First-principles data

Calculations on tetragonal Al2SiSe [I-42d] with r2SCAN yield an a-axis length of 5.703 Å, a c of 11.53 Å, a density ρ of 2.853 g/cm3, a mean nearest-neighbour (NN) spacing of 2.447 Å and a shortest interatomic distance d_min of 2.414 Å.

With PBEsol, we obtain for a (010)-oriented film of Cu5Sb (thickness ~8 Å, Pb replacing the outermost Sb atoms) (remark: doubtful) a near-Fermi-level density of states (DOS, window half-width ≈ 0.2 eV) of 0.330 states/eV per atom.